Computed values

r2SCAN gives CsCdPdF$_{6}$ (Imma) a hole mass (along b) of 0.21 m_e, a hole mass (along c) of 5.8 m_e and a hole mass (along a) of 13 m_e.

r2SCAN gives Be4Te3Se (P-4m2) a hole mass (in the ab plane) of 0.37 m_e and a hole mass (along c) of 0.52 m_e.

r2SCAN+rVV10 gives La$_{2}$HCl$_{3}$ (C2/m) a hole mass (at 20° from the normal to the ab plane) of 2.2 m_e, a hole mass (along b) of 3.8 m_e and a hole mass (at 20° from a) of 16 m_e.

r2SCAN+U predicts that MnIn(BF$_{4}$)F$_{2}$ (C2) has a hole mass (along b) of 2.5 m_e, a hole mass (at 16° from [101]) of 4.5 m_e and a hole mass (at 3° from [10−1]) of 7.6 m_e.